Calculated properties

Compound & Functional & Remark & Valence band discontinuity ΔE_v (positive if higher in the film) [eV] & Conduction band discontinuity ΔE_c (positive if higher in the film) [eV] \\
\hline
R-3m KLaTe2(10-14) on Cmcm CsCuO(100) & r2SCAN+rVV10 with HSE06 band edges & - & 0.15 & -0.08 \\
P-4m2 InGaP2(100) [zincblende (110)]/I-42d CuGaSe2(110) heterojunction & HSE06 & not checked against measurements & -0.09 & 0.34 \\